We ran r2SCAN on (111) cleavage through a layer of substitutional Al on Si sites in cobalt disilicide in Fm-3m (fluorite-type structure, 2.05 Al per nm² or 1 per 4 primitive cells of the plane, neutral cell, cut between atomic planes 1.53 Å apart, with Si outermost on both sides) (remark: not checked against measurements) and found that its change in the relaxed work of separation per Al atom (its segregation energy from the crystal to the new surface, negative if it embrittles) is 0.13 eV, its relative change in the relaxed work of separation (from the pure crystal's) is 1.3 % and its relaxed work of separation (both faces together) is 3.40 J/m².